Calculated properties

We ran PBEsol+SOC on CoAl7MoW2 (space group Cm) and found that its DOS within ~0.4 eV of EF is 0.573 states/eV per atom.

We ran DFT (r2SCAN) on Nb2TaSi2 (space group P4/mbm) ((110) biaxial strain, ε∥ = +1.6%, ε⊥ = 0) and found that its DOS within ~0.2 eV of EF is 0.568 states/eV per atom, its E(ε) − E(0) is 11.35 meV/atom and its average of the two in-plane principal stresses (tension taken as positive) is 7.240 GPa.